First-principles data

Within rev-vdW-DF2//r2SCAN+rVV10, the reaction Al* + 3 Hacnac(g) → Al vacancy holding 3 H + Al(acnac)3(g) (acnac = 4-iminopent-2-en-2-olate) at a top Al atom (originally bonded to 3 O) on bare a-Al<sub>2</sub>O<sub>3</sub> (surface unit cell of 1.11 nm²) (remark: r2SCAN+rVV10 missed its lab check on which materials etch; one patch of a glass that a learned potential made) is found to have an overall reaction energy per removed atom of -2.79 eV.